Crystal  Space group  System  Method  Remark  Result
HfZrO4  P-4m2  -  r2SCAN  -  lowest optical phonon frequency at Γ (imaginary shown as negative) 81.60 cm^-1; average κ_L at 300 K 3.730 W/mK; lattice thermal conductivity perpendicular to the c axis at 300 K 4.048 W/mK; lattice thermal conductivity in the c direction at 300 K 3.095 W/mK; mean phonon thermal conductivity κ_ph at 300 K, excluding phonon-isotope scattering 3.735 W/mK
cubic MoPtTi₂  No. 225  in the Hf₂MoPt lattice  PBEsol  -  lowest optical phonon frequency at Γ (imaginary shown as negative) 125.6 cm^-1
trigonal O₉Sr₃Ti₂Zr  No. 164  -  r2SCAN  -  lowest optical phonon frequency at Γ (imaginary shown as negative) 43.82 cm^-1; average ε_∞ 5.059; n_avg (long-wavelength limit, mean over directions) 2.249; extraordinary minus ordinary refractive index -0.003
BaTa2F6  P-31m  on the lattice of BaV2F6  r2SCAN  -  lowest optical phonon frequency at Γ (imaginary shown as negative) -143.1 cm^-1
orthorhombic silver orthothiophosphate  No. 31  (001) biaxial strain, ε_∥ = +1.5%, ε_⊥ = 0  PBEsol  -  lowest optical phonon frequency at Γ (imaginary shown as negative) 31.29 cm^-1
cubic Ag₆IrSc  No. 225  -  PET-MAD-S 1.6 (machine-learned potential)  -  lowest optical phonon frequency at Γ (imaginary shown as negative) 73.46 cm^-1
trigonal Hg₂S₃Te₃Zn₄  No. 156  -  PET-OMAD-S (machine-learned potential)  -  lowest optical phonon frequency at Γ (imaginary shown as negative) 12.21 cm^-1
Sc7InN8  Cmmm  -  PBEsol  -  lowest optical phonon frequency at Γ (imaginary shown as negative) 149.2 cm^-1; average κ_L at 300 K 15.83 W/mK; mean phonon thermal conductivity κ_ph at 300 K, excluding phonon-isotope scattering 15.85 W/mK
rhombohedral CaO₂Zn  No. 166  -  LDA  -  lowest optical phonon frequency at Γ (imaginary shown as negative) 127.4 cm^-1
cubic BiIn₄Sb₃  No. 215  (001) biaxial strain, ε_∥ = +4.5%, ε_⊥ = 0  LDA+SOC  -  lowest optical phonon frequency at Γ (imaginary shown as negative) 37.40 cm^-1
tetragonal GaMoY  No. 129  -  PBEsol  -  lowest optical phonon frequency at Γ (imaginary shown as negative) 100.4 cm^-1
SrCaO2  P4/mmm  at 4 GPa  PET-OMAD-S (machine-learned potential)  -  lowest optical phonon frequency at Γ (imaginary shown as negative) 147.4 cm^-1; average κ_L at 300 K 7.994 W/mK; lattice thermal conductivity perpendicular to the c axis at 300 K 8.553 W/mK; lattice thermal conductivity in the c direction at 300 K 6.875 W/mK; mean phonon thermal conductivity κ_ph at 300 K, excluding phonon-isotope scattering 8.047 W/mK
CaAgSi3  I4mm  -  PBEsol  -  lowest optical phonon frequency at Γ (imaginary shown as negative) 92.28 cm^-1; basal-plane resistivity due to electron-phonon scattering at 300 K 17.04 micro-ohm cm; phonon-limited resistivity along the c axis at 300 K 81.42 micro-ohm cm; electron-phonon coupling constant λ 0.619; electron mean free path (EMFP) at 300 K 7.664 nm
tetragonal Al₆CaPd  No. 123  ε_biax = -0.8% in the (001) plane  MACE-MPA-0 (machine-learned potential)  -  lowest optical phonon frequency at Γ (imaginary shown as negative) 94.17 cm^-1
monoclinic Pb₆S₃SnTe₄  No. 8  -  PET-MAD-S 1.6 (machine-learned potential)  -  lowest optical phonon frequency at Γ (imaginary shown as negative) 15.94 cm^-1
hexagonal perovskite Ba₅O₁₅Ta₄  -  -  PBEsol  -  lowest optical phonon frequency at Γ (imaginary shown as negative) 64.75 cm^-1; average ε_∞ 4.848; n_avg (long-wavelength limit, mean over directions) 2.202; extraordinary minus ordinary refractive index -0.115
cubic ordered Y₃Al₀.₅Ga₀.₅N  No. 225  +2.25% [110]/[001] shear strain  HSE06  -  lowest optical phonon frequency at Γ (imaginary shown as negative) 49.87 cm^-1
orthorhombic Nb₅Pt  No. 65  -  HSE06  -  lowest optical phonon frequency at Γ (imaginary shown as negative) 88.48 cm^-1
tetragonal Al₂MoZn  No. 119  -  HSE06  -  lowest optical phonon frequency at Γ (imaginary shown as negative) 159.9 cm^-1
Be5Se2Te3  I-4m2  -  PET-OMAD-S (machine-learned potential)  -  lowest optical phonon frequency at Γ (imaginary shown as negative) 67.95 cm^-1
monoclinic Ag₂Cl₄Pb  No. 12  -  r2SCAN  -  lowest optical phonon frequency at Γ (imaginary shown as negative) 23.80 cm^-1; average ε_∞ 3.848; n_avg (long-wavelength limit, mean over directions) 1.962
In4SSe3Te2  R3m  on the lattice of Sb4SSe3Te2  r2SCAN+D3(BJ)  -  lowest optical phonon frequency at Γ (imaginary shown as negative) -80.51 cm^-1
infinite-layer LaNiO₂  -  (001) biaxial strain, ε_∥ = -2.4%, ε_⊥ = 0  HSE06  doubtful  lowest optical phonon frequency at Γ (imaginary shown as negative) -201.5 cm^-1
tetragonal Rh₄W  No. 87  in the CrRh₄ lattice  PBEsol  -  lowest optical phonon frequency at Γ (imaginary shown as negative) 162.3 cm^-1